ThCr2Si2-type Pd2LaAs2, r2SCAN structure; LAK; (ρ₀λ)_a, constant mean free path 22.0 ×10⁻¹⁶ Ω m²; ρλ along the c axis at constant λ 15.2 ×10⁻¹⁶ Ω m²; ρλ product (constant mean free path, from the direction-averaged conductivity) 19.1 ×10⁻¹⁶ Ω m²
Ag2Sc (space group I4/mmm, tetragonal), r2SCAN structure; LAK; (ρ₀λ)_a, constant mean free path 16.1 ×10⁻¹⁶ Ω m²; ρλ along the c axis at constant λ 17.3 ×10⁻¹⁶ Ω m²; ρλ product (constant mean free path, from the direction-averaged conductivity) 16.5 ×10⁻¹⁶ Ω m²